DFT results

formula & space group & method & result \\
\hline
orthorhombic BAl₃Sb₂As₂ & #38 & PBE & formation energy per atom -0.03 eV/atom \\
monoclinic TiMoH & #8 & PBE & average DOS within approximately ±0.2 eV of the Fermi level 0.732 states/eV per atom; avg. Fermi velocity v_F 3.537 10⁵ m/s \\
Pb2SnZrO6 & P4/mmm & SevenNet-0 (machine-learned potential) & mean atomic volume 14.5 Å3/atom \\
orthorhombic BaPbO₃ & #74 & MACE-MPA-0 (machine-learned potential) & formation energy per atom -1.85 eV/atom \\